First-principles data

When NbWS2Se2 [P3m1] (under biaxial strain of -1.6% in the (0001) plane) is calculated with PBE+D3(BJ), the volume is 19 Å³ per atom. When Bi3AsSe3Te3 [R3m] (on the lattice of Bi3SbSe3Te3) is calculated with PBE+D3(BJ), the calculated smallest direct gap is 0.238 eV. When indium silver oxide (In3Ag5O4) [C2/m] is calculated with DFT (PBEsol), the mean distance from the Ag site to its 2 nearest neighbours is 2.503 Å. We ran rev-vdW-DF2 on As2FeAlO6 [Pmm2] and found that its density is 4.685 g/cm³, its mean distance to the nearest neighbour is 1.878 Å, its lattice constant a is 3.521 Å, its lattice constant b is 7.009 Å, its lattice constant c is 4.720 Å and its mean distance from the As site to its 4 nearest neighbours is 2.089 Å. We ran WC on Zn2SO [Cm] (shear strain of +1.5% between the [001] and [100] directions) and found that its hole mass (harmonic mean over directions) is 0.430 m_e. We ran r2SCAN meta-GGA on VTaCSi [R3m] and found that its density is 8.806 g/cm³, its mean distance to the nearest neighbour is 2.220 Å, its lattice constant a is 3.020 Å, its lattice constant c is 19.48 Å and its mean distance from the V site to its 3 nearest neighbours is 2.017 Å. When Si5Ge7P16 [P1] is calculated with DFT (PBE) (remark: doubtful: the gap is so narrow that the bands may be inverted), the hole mass (harmonic mean over directions) is 0.566 m_e. We ran HSE06@PBE on Pb2GeSiO8 [P3] and found that its calculated smallest direct gap is 3.007 eV.